Crystal	Space group	Case	Method	Remark	Result
SiICH2CHCH2* decomposition to CH2CHCH2* + SiI* on an Si-terminated PtSi(011) slab with axes labelled so that b < a < c	-	-	harmonic transition-state theory on r2SCAN+rVV10//rev-vdW-DF2	the same calculation in rev-vdW-DF2 missed its lab check on barriers	log10 of the forward rate constant in s⁻¹ (200 °C) 5.6; log10 of the forward rate constant in s⁻¹ (300 °C) 7.1; log10 of the forward rate constant in s⁻¹ (400 °C) 8.1; log10 of the backward rate constant in s⁻¹ (300 °C, per site at unit coverages) 8.7
single gas-phase pair of neutral W and Bi atoms	-	zero of energy at infinitely separated atoms, lowest electronic state obtained	scalar-relativistic MP2	not checked against measurements; lacks spin-orbit coupling, which matters here; less sure, as one determinant describes the pair poorly	interaction energy (1.5 Å apart) 43.98 eV
amorphous Al2O3 with 7.2 OH per nm²	-	reaction O-H* + SiHCl3 → O-SiCl3* + H2, 1.11 nm² cell, gas at 10 Pa	transition-state theory on r2SCAN+rVV10	this method missed its lab check on sticking probabilities; a higher saddle may lie on the way; includes a surface proton's move; one patch of a glass that a learned potential made; other bonds change too; the slab has a lower form; with estimated vibrations	log10 of the net rate per site in s⁻¹, ignoring competing reactions (150 °C) 3.7; log10 of the net rate per site in s⁻¹, ignoring competing reactions (250 °C) 3.0; log10 of the net rate per site in s⁻¹, ignoring competing reactions (350 °C) 2.4; log10 of the net rate per site in s⁻¹, ignoring competing reactions (450 °C) 2.0
Mo2C (molybdenum carbide)	#60	Cu_{Mo} center	PBEsol on r2SCAN geometries	not checked against measurements	solution energy (against bulk Cu and bulk Mo) 1.81 eV
chlorinated m-HfO2(-111) with 9.2 Cl/nm²	-	ligand transfer Cl* + Sn(acac)2 → acac* + SnCl(acac), which hands acac to a top Hf atom (originally bonded to 4 O and 3 Cl), lateral cell area of 1.31 nm²	rev-vdW-DF2//r2SCAN+rVV10	r2SCAN+rVV10 missed its lab check on barriers; a lower path may exist; includes the strain of a crowded layer; the saddle may be that of another motion	activation barrier (from the adsorbed state) 1.16 eV; transition-state energy (relative to the separated reactants) 0.55 eV; overall barrier (largest rise from any state to a later one, desorption included) 1.16 eV
6-layer stack of BN in Ab Bc Ca Ab Bc Ca stacking	-	stacking notation starts at the bottom, capitals mark anions	DFT-LDA	not checked against measurements	lattice constant (fixed at the lone layer's) 2.489 Å; electrostatic potential step (vacuum above minus below) 742.0 mV; out-of-plane 2D polarization (positive upward) 6.570 pC/m
*SiCl2I2 → *SiClI2 + *Cl on the Ni/Si-terminated NiSi(111) facet	-	-	RPBE//rev-vdW-DF2	a lower path, on which other bonds change too, may exist; only an estimate, as no saddle converged; the reactant is unbound in this method, so this means little	activation barrier from the adsorbed reactant 0.73 eV
clean Ru(0001)	-	reaction PhPO3H2 → C6H6O3P* + H* (by O-H scission; PhPO3H2 = phenylphosphonic acid), in-plane cell area 1.01 nm², pressure of the gas 10 Pa	transition-state theory on rev-vdW-DF2//r2SCAN+rVV10	this method missed its lab check on sticking probabilities	Arrhenius activation energy of the reaction from the adsorbed state (250 °C) 0.10 eV; log10 of the rate constant of the reaction from the adsorbed state in s⁻¹ (250 °C) 11.7; log10 of the reverse rate constant in s⁻¹ (250 °C) 0.9; log10 of the reaction probability per collision (250 °C) 0.0
a-In-Si-O (In:Si = 5:1) containing an H_i defect	-	q = -1, O–H group with O–In = 2.12, 2.23, 2.25 Å and H···O = 1.41 Å to the next O	r²SCAN	a learned potential made the glass; this method's wavenumbers just missed their lab check	harmonic O-H stretch wavenumber 2207 cm-1; O-H bond length 1.045 Å; Bader charge of H 0.64 e
molybdenum thermal ALD on the Mo(110) surface by alternating MoCl4 and O2 pulses	-	doses: 10 Pa for 2 s then 100 Pa for 10 s, with 5 s purges	a mean-field microkinetic model on r2SCAN+rVV10//rev-vdW-DF2 (worse than guessing on published processes)	this model missed its lab check; saturation is unsure, as dense layers rebuild the surface; no growth of Mo, with solid MoO2 favoured; that may be false, as this functional puts deposition too far uphill	net Mo growth per cycle (100 °C) 0.00 atoms/nm²; net Mo growth per cycle (200 °C) 0.00 atoms/nm²; net Mo growth per cycle (300 °C) 0.00 atoms/nm²; net Mo growth per cycle (400 °C) 0.00 atoms/nm²
monoclinic (P21/c) HfO2 with La on 6.25% of the cation sites and Nb on 6.25% of the cation sites	-	clamped to the polar phase's (001) plane at +2% biaxial strain, in its own lowest orientation, one quasi-random Hf28La2Nb2O64 cell	DFT-LDA	not checked against measurements	shortest edge of the pseudocubic cell 5.104 Å; middle edge of the pseudocubic cell 5.118 Å; longest edge of the pseudocubic cell 5.307 Å
hydrogen interstitial near the heterointerface of an amorphous Al2O3 film on amorphous InGa3Zn2O8	-	site in a-InGa3Zn2O8 at 1.3 Å from interface no. 2, bound to 1 O in the +1 state and to 1 Ga plus 1 In in the -1 state	TASK	one site in one model; one charge is only metastable; the same calculation in HSE06 missed its lab check	transition level above valence band of amorphous InGa3Zn2O8 (+1/0) 4.75 eV
Ir_4/ML-MoSe2 (ML = monolayer)	-	lowest total energy among the structures sampled, no cluster-surface reaction	GGA-PBEsol	the same calculation in r2SCAN+rVV10 missed its lab check; rests on an intact structure that is metastable against reacting with the surface	binding energy per atom against isolated adatoms (positive if bound) 1.37 eV; energy to detach one atom as an isolated adatom 2.34 eV; energy to split into adsorbed clusters of 2 and 2 atoms 4.29 eV
bixbyite Sc2O3	-	Mg_{Sc}-N_{O} complex, charge +2, C1 symmetry, local vibrational mode: the only one, mainly a stretch of O-N	r²SCAN	-	share of the mode's kinetic energy (on the defect's N) 0.54; share of the mode's kinetic energy (on an O 1.27 Å from the defect's N) 0.46; angle of the motion from a ⟨110⟩ direction (for the defect's N) 6 degrees
TiSi2 (titanium silicide)	#70	randomly placed interstitial C atoms, N_defects/N_sites = 6.2/100, static ions, directional average	r2SCAN + Kubo-Greenwood on PBEsol geometries	not checked against measurements; a cell changed shape, which a film might not allow	residual resistivity 128 μΩ cm; residual resistivity per defect concentration 21 μΩ cm per % of sites
zinc-blende Si0.5Ge0.5	-	V_{Si}-H_{i} complex, an ordered alloy, charge -2, spin 1/2, about Cs symmetry, nucleus: Ge with 4 Si at 2.41 to 2.43 Å, 4.17 Å from the atom with the most spin, mean of 2 alike	DD-PBE0 on HSE06 geometries	-	net spin on the atom (in its Voronoi cell) 0.029 electrons
bare W(110) versus amorphous Si3N4 with 4.3 NH2 and 4.3 NH per nm²	-	initial uptake of bis(tert-butylimido)bis(dimethylamido)molybdenum after the inhibitor acetylacetone (enol) (100 Pa; a full layer wherever it stays), precursor at 10 Pa	transition-state theory on rev-vdW-DF2//r2SCAN+rVV10 (no better than guessing on published processes)	this method missed its lab check on sticking probabilities; first steps on ideal surfaces, not a film's selectivity; one patch of a glass that a learned potential made; the limits are for a further step that takes 1 s or no time; the slab has a lower form; this approach missed its lab check on selectivity; uptake on W(110) is rough	lower limit of log10 of the uptake rate on W(110) over that on Si3N4 (350 °C) -31.7; upper limit of log10 of the uptake rate on W(110) over that on Si3N4 (350 °C) -29.0
initially bare amorphous InGaZnO4 surface after substitution of 2 F for each of 6.0 O atoms per nm²	-	removal of one surface atom as GaF3(g), lateral cell area of 1.16 nm²	RPBE//r2SCAN+rVV10	not checked against measurements; an upper bound; one patch of a glass that a learned potential made	removal energy (at the easiest site found, with any ligands taken from the surface) 2.25 eV
GaN	P63mc	wurtzite structure, in uniaxial strain normal to (11-20), lateral lattice held	r²SCAN	-	strain energy (at 18% tensile strain) 302.9 meV/atom; strain energy (at 21% tensile strain) 387.2 meV/atom; strain energy (at 24% tensile strain) 474.2 meV/atom; strain energy (at 27% tensile strain) 561.8 meV/atom; strain energy (at 30% tensile strain) 647.8 meV/atom
Cl substituting for Sc at the Σ5 (310)[001] symmetric tilt grain boundary in L12 Al3Sc	-	1.89 solute atoms per nm²	r2SCAN + Landauer transport	this method missed its lab check on pure metals' clean boundaries; may not be converged	specific resistance added to the clean boundary's 0.41 fΩ m²; specific resistance 2.20 fΩ m²; mean electron reflection probability 56.0 %; Landauer conductance per area 0.2543 ×10¹⁵ S/m²
cubic BP	-	As_{B} center, 1 × 10²⁰ cm⁻³ defects in the +1 charge state, 1 unpaired electron each, excluding scattering by free carriers	HSE06 (partly with r2SCAN force constants) + T-matrix and Boltzmann transport	the same calculation in r2SCAN missed its lab check on dopants that give free carriers; leaves out scattering by the defect's spin or reorientation; from a small supercell, whose images affect the defect strongly	lattice thermal conductivity at 300 K (with only the defect's mass change) 183 W/(m K); lattice thermal conductivity at 300 K (with only the defect's force-constant change) 222 W/(m K)
amorphous Si2N2O with 1.7 NH2, 3.4 OH and 3.4 NH per nm²	-	etch step (*NH)2(*O)SiF + HF(g) + NH3(g) → (*NH)(*O)SiF2 + *NH2 + NH3(g) (HF breaking the Si-N back bond, with NH3 as the proton's relay), at the Si that starts bonded to F at 1.59, O at 1.64, N at 1.69 and N at 1.71 Å, whose 1.71 Å bond breaks, 1.18 nm² cell	r2SCAN+rVV10	one patch of a glass that a learned potential made; one site of one small amorphous model; the surface is metastable, as it has a lower form	theoretical gap of the thin slab with its surface states (before the step) 4.44 eV
tetragonal (P42/nmc) HfO2 with Ti on 3.12% of the cation sites	-	stress-free, one quasi-random Hf31TiO64 cell	r2SCAN+rVV10	-	density 10.419 g/cm³; effective polar phonon frequency 152 cm-1
hydroxylated (101) surface of α-cristobalite SiO2, 4.9 OH nm⁻², all single silanols	-	reaction O-Hf(C5H5)(NMe2)(OH)* + H2O → O-Hf(C5H5)(OH)2* + HNMe2 (co-reactant's ligand exchange; following O-H* + HfCp(NMe2)3 → O-Hf(C5H5)(NMe2)2* + HNMe2 and then O-Hf(C5H5)(NMe2)2* + H2O → O-Hf(C5H5)(NMe2)(OH)* + HNMe2; the grafted Hf is bonded to one O of the surface), 1.63 nm² slab cell	r2SCAN+rVV10	-	lower bound on the transition state's imaginary frequency 128 cm-1